Calculated properties

r²SCAN molecular dynamics gives the recoil ejection of SiCl from the surface of Si0.5Ge0.5(100)-(2×1), with one Cl on each dimer atom (kick 25° from the outward normal at a random open azimuth to the group SiCl as a whole, which has 3 Si-Ge bonds to the surface and whose Si lies 2.03 Å below the highest atom, 1.22 nm² cell at 0 K, one trajectory after a recoil of 7.851 eV) a magnetic moment summed over the atomic spheres of the SiCl at 12.3 fs of 0.00 Bohr magnetons, a magnetic moment summed over the atomic spheres of the SiCl at 26.2 fs of 0.00 Bohr magnetons, a magnetic moment summed over the atomic spheres of the SiCl at 43.06 fs of 0.00 Bohr magnetons, a magnetic moment summed over the atomic spheres of the SiCl at 63.68 fs of 0.08 Bohr magnetons, a magnetic moment summed over the atomic spheres of the SiCl at 86.32 fs of 0.04 Bohr magnetons and a magnetic moment summed over the atomic spheres of the SiCl at 109.57 fs of 0.13 Bohr magnetons.